At the PBEsol ΔSCF on r2SCAN+rVV10 geometries level, a C atom (bonded to H and 2 C) of intact adsorbed acetylacetone (enol) on bare amorphous Al2O3 (coverage 0.90 per nm²) (remark: not checked against measurements; one small patch, and a learned potential made the glass; at best metastable, as a reacted form is lower) shows a C 1s BE shift (ref. C bound to H and 2 C in Hacac vapor) of -0.43 eV.